| crystal | case | theory | remark | result |
|---|---|---|---|---|
| H/Si(100)-(2×1) (1 ML, one H per dimer atom) | surface Si atom (bonded to H and 2 Si, and to C of the adsorbate; 0.1 Å above the adsorbate-free surface's top heavy atom; one of 2 alike) beside reacted C2H2 (inserted into a surface Si-Si bond), surface concentration Γ = 0.85 nm⁻² | r²SCAN+rVV10 | other products may be lower | d_Si-H 1.49 Å; length of the Si–Si bond 2.35 Å; Si–C bond length to the adsorbate 1.87 Å |
| clean CoSi$_2$(111) with the surface stacking sequence Si/Co/Si | surface Si atom (bonded to H, 3 Co and 2 Si; level with the adsorbate-free surface's top heavy atom) beside reacted SiH4 (split into SiH3 (on Co) and H (on Co and Si)), surface concentration Γ = 0.91 nm⁻² | r²SCAN+rVV10 | other products may be lower | d_Si-H 1.71 Å; length of the shortest silicon–cobalt bond 2.21 Å; maximum bond distance r$_{max}$(Si–Co) 2.25 Å; minimum bond distance r$_{min}$(Si–Si) 2.59 Å; maximum Si–Si bond length 2.60 Å |
| O-covered Ir(111) (0.25 ML, fcc sites, 2×2) | Si atom (in H4NSi3; bonded to H and N, and to O and Ir of the surface) of reacted trisilylamine (split into H4NSi3 (on Ir and O) and 5 × H (on Ir)), surface concentration Γ = 0.98 nm⁻² | r²SCAN+rVV10 | other products may be lower | d_Si-H 1.48 Å; d_Si-N 1.81 Å; silicon–oxygen bond distance to the surface 1.61 Å; silicon–iridium bond distance to the surface 2.40 Å; height above the topmost non-hydrogen atom of the adsorbate-free surface 1.0 Å |
| gaseous trisilane (Si3H8) | Si atom (bonded to 2 H and 2 Si), isolated molecule | r²SCAN+rVV10 | - | d_Si-H 1.49 Å; length of the Si–Si bond 2.34 Å |